DFT results

At the BEEF-vdW level, Li substituting for Pd (next to 4 Mo and 8 Pd) in MgMoPd6 [P4/mmm] (1 in 24) shows a DOS near E_F (about ±0.4 eV) of 0.599 states/eV per atom.
At the optB88-vdW level, a silicon-for-selenium substitution (site 2 of 2) in niobium diselenide (NbSe2) [P6_3/mmc, #194] (1 of 32 replaced) shows a DOS near E_F (about ±0.4 eV) of 0.581 states/eV per atom.
At the r2SCAN level, a neutral selenium antisite on the cobalt site in MnCo3Se4 (manganese cobalt selenide) [P-43m, #215] (32-atom host supercell) shows a DOS near E_F (about ±0.4 eV) of 0.600 states/eV per atom, a spin polarization ratio near the Fermi energy of 0.62 %, a M_tot per cell of 45.55 Bohr magnetons and a highest spin magnetic moment among all atomic sites of 4.126 Bohr magnetons.
At the r²SCAN+rVV10 level, Co3Cu4 [R-3m] shows a DOS near E_F (about ±0.4 eV) of 0.560 states/eV per atom, a spin polarization ratio near the Fermi energy of -50.83 % and a highest spin magnetic moment among all atomic sites of 1.945 Bohr magnetons.
According to r2SCAN, a neutral copper interstitial in Zr-Cu-Ga compound ZrCuGa [P-6m2, #187] (36-atom host supercell) has a DOS near E_F (about ±0.4 eV) of 0.396 states/eV per atom.
At the LDA level, a neutral interstitial oxygen atom in LiPdH (lithium palladium hydride) [P4/mmm, #123] (48-atom host supercell) shows a DOS near E_F (about ±0.4 eV) of 0.144 states/eV per atom.
According to r²SCAN+SOC, a neutral missing boron atom in Ti2Ir6B (titanium iridium boride) [Fm-3m, #225] (36-atom host supercell) has a DOS near E_F (about ±0.4 eV) of 0.341 states/eV per atom.
According to PBEsol, a vanadium-for-molybdenum substitution in Mo-Ni compound MoNi5 [F-43m, #216] (x_V = 12.5%) has a DOS near E_F (about ±0.4 eV) of 1.001 states/eV per atom.
According to r2SCAN, Ag8Al3Ga [Cm] has a DOS near E_F (about ±0.4 eV) of 0.262 states/eV per atom and an alloy formation enthalpy from the Cmmm parent compounds Ag2Al and Ag2Ga of 2.906 meV per atom.
At the HSE12s level, SbSc4Te3 [Cmmm, #65] shows a DOS near E_F (about ±0.4 eV) of 0.542 states/eV per atom.
At the MGGAC level, a nitrogen-for-oxygen substitution (site 2 of 6) in MoW2O8 (molybdenum tungsten oxide) [Amm2, #38] (x_N = 12.5%) shows a DOS near E_F (about ±0.4 eV) of 0.128 states/eV per atom.
According to r2SCAN, LaPdAl2Ge (lanthanum palladium aluminum germanide) [C2, #5] has a DOS near E_F (about ±0.4 eV) of 0.243 states/eV per atom.
According to SCAN+rVV10, a neutral missing silver atom in Ca2RhAgN (calcium rhodium silver nitride) [P4/mmm, #123] (30-atom host supercell) has a DOS near E_F (about ±0.4 eV) of 0.373 states/eV per atom.
According to optPBE-vdW, a neutral missing iron atom in ZrFe6Ge6 (zirconium iron germanide) [P6/mmm, #191] (39-atom host supercell) (remark: not the ground state) has a DOS near E_F (about ±0.4 eV) of 0.901 states/eV per atom, a spin polarization ratio near the Fermi energy of -33.63 %, a M_tot per cell of 22.98 Bohr magnetons and a highest spin magnetic moment among all atomic sites of 1.700 Bohr magnetons.
At the r2SCAN level, the Yb-Pt compound YbPt5 [P6/mmm, #191] (remark: doubtful: two programs disagree under PBEsol) shows a DOS near E_F (about ±0.4 eV) of 0.602 states/eV per atom.
At the HSE12s level, a neutral Nb vacancy in Ta4Nb [I4/m] (25-atom cell) shows a DOS near E_F (about ±0.4 eV) of 1.057 states/eV per atom.
According to r2SCAN, an aluminum-for-nickel substitution in Pd-Ni-Cu compound Pd6NiCu [P4/mmm, #123] (1 of 4 replaced) has a DOS near E_F (about ±0.4 eV) of 1.028 states/eV per atom, a spin polarization ratio near the Fermi energy of -28.86 %, a M_tot per cell of 7.099 Bohr magnetons and a highest spin magnetic moment among all atomic sites of 1.053 Bohr magnetons.
According to mTASK, Ag substituting for Ni (site 3 of 5) in Pt3Ni5 [R3m] (20% Ag) has a DOS near E_F (about ±0.4 eV) of 0.765 states/eV per atom, a spin polarization ratio near the Fermi energy of -60.46 %, a M_tot per cell of 4.267 Bohr magnetons and a highest spin magnetic moment among all atomic sites of 1.119 Bohr magnetons.
At the HISS level, a silicon-for-silver substitution in silver indium selenide (AgInSe2) [R-3m, #166] (1 of 7 replaced) (remark: doubtful: the cell isn't fully relaxed) shows a DOS near E_F (about ±0.4 eV) of 0.111 states/eV per atom.
At the HSE12 level, a neutral molybdenum antisite on the hafnium site in HfMoSb (hafnium molybdenum antimonide) [I4/mmm, #139] (30-atom host supercell) shows a DOS near E_F (about ±0.4 eV) of 0.268 states/eV per atom.
At the PBEsol level, a neutral platinum antisite on the aluminum site (5-fold site) in Ba-Pt-Al compound BaPtAl6 [P4/mmm, #123] (32-atom host supercell) shows a DOS near E_F (about ±0.4 eV) of 0.355 states/eV per atom.
According to HSE06, a zinc-for-aluminum substitution in full-Heusler AlCo2Fe (1 of 8 replaced) (remark: doubtful: the cells may be in different spin or electronic states, so their differences needn't come from the stated change) has a DOS near E_F (about ±0.4 eV) of 0.255 states/eV per atom, a spin polarization ratio near the Fermi energy of 4.84 % and a M_tot per cell of 45.01 Bohr magnetons.
According to r²SCAN+rVV10, the Y-Ir-Zn compound YIrZn [Cmcm, #63] has a DOS near E_F (about ±0.4 eV) of 0.455 states/eV per atom.
At the SG4 level, the Sc-Zn compound ScZn2 [P6_3/mmc, #194] shows a DOS near E_F (about ±0.4 eV) of 0.843 states/eV per atom.